Computed values

When ordered Ga0.75Al0.25N (P3m1) (+0.8% [0001] uniaxial strain) is calculated with HSE06@PBE, the computed band gap is 3.50 eV. Measurements on Ga0.75Al0.25N (alloy) find an optical gap of 4.2 eV (film, nanostructure, 10 K, approximate absorption edge, waveguide layer in GaN quantum dot heterostructure, photoluminescence excitation).